compound, symmetry, method, result
NiRh4Al3, "P4/mmm, tetragonal", r²SCAN, Ni 3d partial density of states at the Fermi level per eV per Ni atom 0.46; Rh 4d partial density of states at the Fermi level per eV per Rh atom 0.26; Al 3p partial density of states at the Fermi level per eV per Al atom 0.075
SrY3, "P-6m2, hexagonal", r²SCAN, Sr 4d partial density of states at the Fermi level per eV per Sr atom 0.48; Y 4d partial density of states at the Fermi level per eV per Y atom 0.78
Ba2Rh, P63mc, r²SCAN+rVV10, Ba 5d partial density of states at the Fermi level per eV per Ba atom 0.45; Rh 4d partial density of states at the Fermi level per eV per Rh atom 0.091
Rb3CaCe3S8, "R-3m, rhombohedral", r²SCAN+rVV10, Ca 3d partial density of states at the Fermi level per eV per Ca atom 0.007; Ce 5d partial density of states at the Fermi level per eV per Ce atom 0.007; Ce 4f partial density of states at the Fermi level per eV per Ce atom 4.63; S 3p partial density of states at the Fermi level per eV per S atom 0.004
HfZr2Fe3, "P4/mmm, tetragonal", r²SCAN, Hf 5d partial density of states at the Fermi level per eV per Hf atom 0.24; Zr 4d partial density of states at the Fermi level per eV per Zr atom 0.27; Fe 3d partial density of states at the Fermi level per eV per Fe atom 0.34
U2N2Te, "I4/mmm, tetragonal", r²SCAN, U 6d partial density of states at the Fermi level per eV per U atom 0.054; U 5f partial density of states at the Fermi level per eV per U atom 0.93; N 2p partial density of states at the Fermi level per eV per N atom 0.013; Te 5s partial density of states at the Fermi level per eV per Te atom 0.002; Te 5p partial density of states at the Fermi level per eV per Te atom 0.065
CaNi2(O2)(PO4)2, "Fddd, orthorhombic", r²SCAN+U, Ca 3d partial density of states at the Fermi level per eV per Ca atom 0.014; Ni 3d partial density of states at the Fermi level per eV per Ni atom 0.30; P 3p partial density of states at the Fermi level per eV per P atom 0.004; O 2p partial density of states at the Fermi level per eV per O atom 0.30
Sr8AgIn2, "C2/m, monoclinic", r²SCAN, Sr 4d partial density of states at the Fermi level per eV per Sr atom 0.45; Ag 4d partial density of states at the Fermi level per eV per Ag atom 0.012; In 5s partial density of states at the Fermi level per eV per In atom 0.010; In 5p partial density of states at the Fermi level per eV per In atom 0.53
La7AgMn8O23, "Pm, monoclinic", r²SCAN+U, Ag 4d partial density of states at the Fermi level per eV per Ag atom 0.003; La 5d partial density of states at the Fermi level per eV per La atom 0.007; La 4f partial density of states at the Fermi level per eV per La atom 0.003; Mn 3d partial density of states at the Fermi level per eV per Mn atom 0.22; O 2p partial density of states at the Fermi level per eV per O atom 0.068
SrCa2Ge, "Cmcm, orthorhombic", r²SCAN, Sr 4d partial density of states at the Fermi level per eV per Sr atom 0.24; Ca 3d partial density of states at the Fermi level per eV per Ca atom 0.14; Ge 4s partial density of states at the Fermi level per eV per Ge atom 0.003; Ge 4p partial density of states at the Fermi level per eV per Ge atom 0.13
PrCo4B4, "P42/n, tetragonal", r²SCAN, Pr 5d partial density of states at the Fermi level per eV per Pr atom 0.28; Co 3d partial density of states at the Fermi level per eV per Co atom 0.30; B 2p partial density of states at the Fermi level per eV per B atom 0.12
ZrTiNb, I212121, r²SCAN, Zr 4d partial density of states at the Fermi level per eV per Zr atom 1.81; Ti 3d partial density of states at the Fermi level per eV per Ti atom 1.49; Nb 4d partial density of states at the Fermi level per eV per Nb atom 1.02
ordered Sr2Cd0.5Zn0.5, "P4/mmm, tetragonal", r²SCAN, Sr 4d partial density of states at the Fermi level per eV per Sr atom 0.61; Cd 4d partial density of states at the Fermi level per eV per Cd atom 0.006; Zn 3d partial density of states at the Fermi level per eV per Zn atom 0.005
Ni2Pd3Zn, "Cmmm, orthorhombic", r²SCAN, Ni 3d partial density of states at the Fermi level per eV per Ni atom 0.94; Pd 4d partial density of states at the Fermi level per eV per Pd atom 0.22; Zn 3d partial density of states at the Fermi level per eV per Zn atom 0.006
Ba2NiZn2, "R-3m, rhombohedral", r²SCAN, Ba 5d partial density of states at the Fermi level per eV per Ba atom 0.78; Ni 3d partial density of states at the Fermi level per eV per Ni atom 0.54; Zn 3d partial density of states at the Fermi level per eV per Zn atom 0.013
CeAmIn6, "P4/mmm, tetragonal", r²SCAN, Ce 5d partial density of states at the Fermi level per eV per Ce atom 0.54; Ce 4f partial density of states at the Fermi level per eV per Ce atom 0.68; Am 6d partial density of states at the Fermi level per eV per Am atom 0.50; Am 5f partial density of states at the Fermi level per eV per Am atom 0.40; In 5s partial density of states at the Fermi level per eV per In atom 0.064; In 5p partial density of states at the Fermi level per eV per In atom 0.25
Y5Te2, "C2/c, monoclinic", r²SCAN+rVV10, Y 4d partial density of states at the Fermi level per eV per Y atom 0.87; Te 5s partial density of states at the Fermi level per eV per Te atom 0.010; Te 5p partial density of states at the Fermi level per eV per Te atom 0.074
FeB-type LaSi, Pnma, r²SCAN, La 5d partial density of states at the Fermi level per eV per La atom 0.96; La 4f partial density of states at the Fermi level per eV per La atom 0.081; Si 3p partial density of states at the Fermi level per eV per Si atom 0.20
VPd6Au5, "Immm, orthorhombic", r²SCAN, V 3d partial density of states at the Fermi level per eV per V atom 1.00; Pd 4d partial density of states at the Fermi level per eV per Pd atom 0.36; Au 5d partial density of states at the Fermi level per eV per Au atom 0.11
V3PtC, "R-3m, rhombohedral", r²SCAN, V 3d partial density of states at the Fermi level per eV per V atom 0.47; Pt 5d partial density of states at the Fermi level per eV per Pt atom 0.17; C 2p partial density of states at the Fermi level per eV per C atom 0.031
CoPt5, "Cmmm, orthorhombic", r²SCAN, Co 3d partial density of states at the Fermi level per eV per Co atom 0.68; Pt 5d partial density of states at the Fermi level per eV per Pt atom 0.94
Sr5Ag, C2/m, r²SCAN, Sr 4d partial density of states at the Fermi level per eV per Sr atom 0.68; Ag 4d partial density of states at the Fermi level per eV per Ag atom 0.022
NdMnSi, P4/nmm, r²SCAN, Nd 5d partial density of states at the Fermi level per eV per Nd atom 0.22; Mn 3d partial density of states at the Fermi level per eV per Mn atom 0.21; Si 3p partial density of states at the Fermi level per eV per Si atom 0.060
Cu2MnTi3(PO4)6, "P1, triclinic", r²SCAN+U, Cu 3d partial density of states at the Fermi level per eV per Cu atom 2.98; Mn 3d partial density of states at the Fermi level per eV per Mn atom 0.064; Ti 3d partial density of states at the Fermi level per eV per Ti atom 0.030; P 3p partial density of states at the Fermi level per eV per P atom 0.010; O 2p partial density of states at the Fermi level per eV per O atom 0.053